DFT results

r²SCAN+rVV10 predicts that the etch step COF2(g) → COF (on 1 Cu and 1 O) + F (on 2 Cu), with the surface's Cu-Cu formed, and Cu-Cu, Cu-Cu, Cu-O and Cu-O parted (COF2 breaking its C-F bond) on bare Cu2O(111) (1.24 nm² cell) (remark: the reference surface relaxed to a lower form; the saddle covers only a later part of the step; the surface is metastable, as it has a lower form) has a QTAIM charge of the reacting Cu atom in the transition state of 0.52 e, a QTAIM charge of the reacting O atom in the transition state of -1.15 e, a QTAIM charge of the reacting C atom in the transition state of 2.33 e and a QTAIM charge of the reacting F atom in the transition state of -0.64 e.